[HSE06 hybrid DFT] MgSc3Pt2 in No. 123: second-order elastic constant C33 = 99.96 GPa, second-order elastic constant C44 = 57.70 GPa, VRH Poisson's ratio = 0.263, polycrystalline longitudinal elastic wave velocity v_l = 4.476 km s⁻¹, S-wave velocity of the polycrystalline material = 2.538 km s⁻¹, θ_D from the mean sound velocity = 313.4 K
[DFT-LDA] IrNiSi in No. 131: second-order elastic constant C33 = 414.0 GPa, second-order elastic constant C44 = 67.41 GPa, VRH Poisson's ratio = 0.348, polycrystalline longitudinal elastic wave velocity v_l = 5.527 km s⁻¹, S-wave velocity of the polycrystalline material = 2.667 km s⁻¹, θ_D from the mean sound velocity = 376.8 K
[DFT (PBEsol)] K3Cu3As2 in No. 166: second-order elastic constant C33 = 53.06 GPa, second-order elastic constant C44 = 16.48 GPa, VRH Poisson's ratio = 0.294, polycrystalline longitudinal elastic wave velocity v_l = 3.385 km s⁻¹, S-wave velocity of the polycrystalline material = 1.828 km s⁻¹, θ_D from the mean sound velocity = 211.2 K
[DFT (PBEsol)] TiNb2WN4 in No. 156: second-order elastic constant C33 = 773.9 GPa, second-order elastic constant C44 = 214.4 GPa, VRH Poisson's ratio = 0.230, polycrystalline longitudinal elastic wave velocity v_l = 8.100 km s⁻¹, S-wave velocity of the polycrystalline material = 4.795 km s⁻¹, θ_D from the mean sound velocity = 729.0 K
[HSE06 hybrid DFT] KLi2SbS4 in No. 121: second-order elastic constant C33 = 26.56 GPa, second-order elastic constant C44 = 15.76 GPa, VRH Poisson's ratio = 0.269, polycrystalline longitudinal elastic wave velocity v_l = 4.144 km s⁻¹, S-wave velocity of the polycrystalline material = 2.329 km s⁻¹, θ_D from the mean sound velocity = 266.7 K
[HSE06 hybrid DFT] RuNi3Al4 in P4/mmm: second-order elastic constant C33 = 351.8 GPa, second-order elastic constant C44 = 113.6 GPa, VRH Poisson's ratio = 0.250, polycrystalline longitudinal elastic wave velocity v_l = 7.057 km s⁻¹, S-wave velocity of the polycrystalline material = 4.074 km s⁻¹, θ_D from the mean sound velocity = 585.3 K
[HSE06 hybrid DFT] Ta3PdZn2 in P4/mmm: second-order elastic constant C33 = 263.2 GPa, second-order elastic constant C44 = 134.2 GPa, VRH Poisson's ratio = 0.286, polycrystalline longitudinal elastic wave velocity v_l = 4.693 km s⁻¹, S-wave velocity of the polycrystalline material = 2.571 km s⁻¹, θ_D from the mean sound velocity = 338.9 K
[DFT (PBEsol)] SrLaRu2Sn2 in P4mm: second-order elastic constant C33 = 76.67 GPa, second-order elastic constant C44 = 15.16 GPa, isotropically averaged Drude plasma energy = 2.246 eV, ω_p (basal plane) = 2.262 eV, Drude plasma energy ħω_p along the c axis = 2.213 eV, bulk resistivity × MFP, directional mean = 23.07 10⁻¹⁶ Ω m²
[WC] GaAlBAs3 in No. 156: second-order elastic constant C33 = 196.5 GPa, second-order elastic constant C44 = 42.75 GPa, VRH Poisson's ratio = 0.254, Vickers hardness (empirical model) = 7.381 GPa, polycrystalline longitudinal elastic wave velocity v_l = 5.654 km s⁻¹, S-wave velocity of the polycrystalline material = 3.246 km s⁻¹
[DFT (PBEsol)] W2MoSi in P42/mmc: second-order elastic constant C33 = 533.2 GPa, second-order elastic constant C44 = 126.0 GPa, VRH Poisson's ratio = 0.283, polycrystalline longitudinal elastic wave velocity v_l = 5.864 km s⁻¹, S-wave velocity of the polycrystalline material = 3.227 km s⁻¹, θ_D from the mean sound velocity = 438.2 K
[DFT (PBEsol)] InAsS4 in No. 82: second-order elastic constant C33 = 29.87 GPa, second-order elastic constant C44 = 16.27 GPa, VRH Poisson's ratio = 0.256, polycrystalline longitudinal elastic wave velocity v_l = 2.999 km s⁻¹, S-wave velocity of the polycrystalline material = 1.718 km s⁻¹, θ_D from the mean sound velocity = 194.1 K
[DFT (PBEsol)] V2Ir3Ga in No. 123: second-order elastic constant C33 = 387.2 GPa, second-order elastic constant C44 = 137.5 GPa, isotropically averaged Drude plasma energy = 5.837 eV, ω_p (basal plane) = 6.169 eV, Drude plasma energy ħω_p along the c axis = 5.111 eV, bulk resistivity × MFP, directional mean = 7.744 10⁻¹⁶ Ω m²